Computed values

hybrid DFT (HSE06) predicts that an In atom occupying a Zn lattice site in PtTi<sub>5</sub>Zn<sub>2</sub> (No. 12) (substituted fraction x = 1/8) has a density of electronic states g(E) within roughly 0.4 eV on either side of the Fermi level of 0.684 states/eV per atom. hybrid DFT (HSE06) gives Al<sub>4</sub>Ge<sub>2</sub>Mg<sub>2</sub>Rh (No. 12) a density of electronic states g(E) within roughly 0.4 eV on either side of the Fermi level of 0.177 states/eV per atom. DFT (r2SCAN) gives O substituting for F in Rb2NaTiF6 (Fm-3m) (1 in 24) (remark: doubtful: the cells may differ in a second way, such as a distortion that only some of them made, so their differences needn't come from the stated change) a density of electronic states g(E) within roughly 0.4 eV on either side of the Fermi level of 0.127 states/eV per atom. HSE12s predicts that a neutral Fe monovacancy in Al<sub>3</sub>FeIr<sub>4</sub> (No. 123) (supercell of 32 atoms) has a density of electronic states g(E) within roughly 0.4 eV on either side of the Fermi level of 0.125 states/eV per atom, a spin polarization near E<sub>F</sub> of 7.49 %, a total magnetization of the cell of 13.72 Bohr magnetons and a largest local magnetic moment (spin contribution) of 3.896 Bohr magnetons. vdW-DF-cx gives Ag<sub>2</sub>Al<sub>3</sub>Ca<sub>2</sub> (No. 12) a density of electronic states g(E) within roughly 0.4 eV on either side of the Fermi level of 0.493 states/eV per atom. v2-sregTM predicts that Au<sub>2</sub>MgSc (No. 194) has a density of electronic states g(E) within roughly 0.4 eV on either side of the Fermi level of 0.564 states/eV per atom. hybrid DFT (HSE06) gives Zn substituting for Si in Mg3Y3PtSi2 (P31m) (1 in 12) a density of electronic states g(E) within roughly 0.4 eV on either side of the Fermi level of 0.310 states/eV per atom. OFR2 gives SrZn2GeSi (I4mm) a density of electronic states g(E) within roughly 0.4 eV on either side of the Fermi level of 0.202 states/eV per atom. SCAN+rVV10 predicts that Au<sub>2</sub>PtZn (No. 99) has a density of electronic states g(E) within roughly 0.4 eV on either side of the Fermi level of 0.303 states/eV per atom. DFT-PBEsol gives a Fe atom occupying a Ni lattice site in LaMgNi<sub>2</sub>Si<sub>2</sub> (No. 12) (substituted fraction x = 1/8) a density of electronic states g(E) within roughly 0.4 eV on either side of the Fermi level of 0.607 states/eV per atom, a spin polarization near E<sub>F</sub> of 0.97 %, a total magnetization of the cell of 0.662 Bohr magnetons and a largest local magnetic moment (spin contribution) of 0.618 Bohr magnetons. DFT (r2SCAN) gives a neutral Se self-interstitial in Pt<sub>3</sub>S<sub>2</sub>Se<sub>3</sub>Te (No. 156) (supercell of 36 atoms) a density of electronic states g(E) within roughly 0.4 eV on either side of the Fermi level of 0.229 states/eV per atom. DFT (LDA) predicts that CuIrIn4 (P4/mmm) has a density of electronic states g(E) within roughly 0.4 eV on either side of the Fermi level of 0.405 states/eV per atom. GAM gives a neutral W self-interstitial in N<sub>2</sub>WZr (No. 187) (supercell of 32 atoms) a density of electronic states g(E) within roughly 0.4 eV on either side of the Fermi level of 0.407 states/eV per atom. DFT-PBEsol gives Cu<sub>2</sub>Mn<sub>4</sub>NiPd<sub>5</sub> (No. 139) a density of electronic states g(E) within roughly 0.4 eV on either side of the Fermi level of 0.468 states/eV per atom, a spin polarization near E<sub>F</sub> of -8.37 % and a largest local magnetic moment (spin contribution) of 3.704 Bohr magnetons. DFT (r2SCAN) predicts that a neutral monovacancy (11-fold site) in manganese metal (Mn) (No. 63) (supercell of 24 atoms) (remark: doubtful) has a density of electronic states g(E) within roughly 0.4 eV on either side of the Fermi level of 0.936 states/eV per atom, a spin polarization near E<sub>F</sub> of -3.20 %, a total magnetization of the cell of 8.004 Bohr magnetons and a largest local magnetic moment (spin contribution) of 3.015 Bohr magnetons. hybrid DFT (HSE06) predicts that AlC<sub>4</sub>RuTi<sub>6</sub> (No. 187) has a density of electronic states g(E) within roughly 0.4 eV on either side of the Fermi level of 0.289 states/eV per atom.